compound & symmetry & system & functional & remark & substitution energy E_sub [eV] \\
\hline
YbMgSn & P31m & Ga substituting for Sn (next to 3 Mg and 6 Yb), 1 in 9 & optB86b-vdW & doubtful: it includes the strain energy of another functional's geometry & 0.9 \\
orthorhombic Ta2Ni2GeSi & Pmc21 & aluminum-on-silicon substitution, 1/4 substitution & r2SCAN & - & 1.1 \\
2H-MoTe2 & P63/mmc & phosphorus-on-molybdenum substitution, 1/8 substitution & PET-OMat-S (machine-learned potential) & doubtful: it includes the strain energy of another functional's geometry & 2.5 \\
La2Pd4AgSb3 & C222 & Sn substituting for Sb (5-fold site), 1 in 9 & PET-MAD-S 1.6 (machine-learned potential) & - & 0.4 \\
monoclinic Sr2Ga2Al & C2/m & copper-on-gallium substitution (9-fold site), 1/12 substitution & PBEsol & - & 0.9 \\
MgZn4O5 & R3m & Cl substituting for O (site 2 of 5), 1 in 20 & MACE-MPA-0 (machine-learned potential) & - & 2.0 \\
orthorhombic Ta2RuCo5 & Cmmm & nickel-on-ruthenium substitution, 1/4 substitution & PBEsol & - & -0.4 \\
orthorhombic TaIr & Pmma & copper-on-iridium substitution (site 1 of 2), 1/12 substitution & r2SCAN-L & doubtful: it includes the strain energy of another functional's geometry & 1.5 \\
Cr3Ir & Pm-3n & Bi substituting for Ir, 1 in 8 & r2SCAN+rVV10+SOC & - & 3.1 \\
cubic Cs2TiF6 & Fm-3m & vanadium-on-titanium substitution, 1/4 substitution & r2SCAN & doubtful: the run may have ended in a false, metastable or unconverged electronic or spin state & 3.0 \\
pyrite-type PdN2 & - & arsenic-on-nitrogen substitution, 1/32 substitution & r2SCAN+D3(BJ)-ATM & doubtful: it includes the strain energy of another functional's geometry & 0.6 \\
TiMo3S7Se & Pm & Te substituting for S (site 6 of 7), 1 in 28 & MACE-MPA-0 (machine-learned potential) & doubtful: it includes the strain energy of another functional's geometry & 0.9 \\
rhombohedral Sr3MgN & R-3m & fluorine-on-nitrogen substitution, 1/7 substitution & r2SCAN & - & -5.3 \\
Nb3In & Pm-3n & Mo substituting for Nb, 1 in 24 & PET-OMat-S (machine-learned potential) & - & 0.1 \\
LaTi2Rh2 & I4/mmm & Ba substituting for La, 1 in 5 & HSE06 & - & 1.4 \\
tetragonal TaW & P4/nmm & lead-on-tantalum substitution, 1/16 substitution & PBEsol & - & 2.5 \\
Sc3VO7 & C2221 & Sn substituting for V, 1 in 4 & LDA & doubtful: it includes the strain energy of another functional's geometry & 5.0 \\
Tb3Mn3Ga2Si & P31m & Al substituting for Ga, 1 in 6 & PBEsol & - & 0.7 \\
tetragonal Co2HfSi2 & I4/mmm & zirconium-on-hafnium substitution, 1/5 substitution & r2SCAN+rVV10+SOC & doubtful: it includes the strain energy of another functional's geometry & -0.3 \\
Pt3NiSe8 & R-3m & Au substituting for Pt, 1 in 12 & HSE06 & doubtful: it includes the strain energy of another functional's geometry & 2.4 \\
rhombohedral Al4Hf2ZrC6 & R-3m & tin-on-aluminum substitution (site 1 of 2), 1/16 substitution & r2SCAN & - & 2.2 \\
Hf5ZrC4N2 & P3m1 & P substituting for C (site 1 of 4), 1 in 16 & TM & doubtful: it includes the strain energy of another functional's geometry & 1.7 \\
tetragonal Pd3NiSe4 & P42/m & bismuth-on-palladium substitution (site 1 of 2), 1/12 substitution & SevenNet-0 (machine-learned potential) & - & 0.3 \\
Rb2N3I & P4/mbm & Ge substituting for N (5-fold site), 1 in 12 & SevenNet-0 (machine-learned potential) & - & 1.9 \\
Mg2RhAl3 & R-3m & Au substituting for Rh, 1 in 4 & PBEsol & doubtful & 1.2 \\
trigonal SnPt3Se8 & P-3m1 & niobium-on-platinum substitution (site 1 of 2), 1/9 substitution & r2SCAN+D3(BJ) & - & -0.5 \\
monoclinic Al8PAs3Sb4 & Pm & zinc-on-aluminum substitution (site 7 of 8), 1/16 substitution & r2SCAN+D3(BJ)-ATM & doubtful & 0.6 \\
hexagonal Zn7Al & P-6m2 & cadmium-on-zinc substitution (site 3 of 3), 1/21 substitution & MACE-MPA-0 (machine-learned potential) & - & 0.3 \\
cubic MnAl & Pm-3m & zinc-on-manganese substitution, 1/16 substitution & r2SCAN+rVV10 & - & 0.6 \\
orthorhombic TaNb2Ge6 & C222 & hafnium-on-tantalum substitution, 1/4 substitution & HSE06 & - & -0.6 \\
hexagonal Hg3AsS4Br & P63mc & indium-on-mercury substitution, 1/12 substitution & HSE06 & doubtful: it includes the strain energy of another functional's geometry & 0.3 \\
monoclinic HfZr4C5 & C2/m & tungsten-on-zirconium substitution (site 1 of 2), 1/12 substitution & MACE-MPA-0 (machine-learned potential) & - & 1.7 \\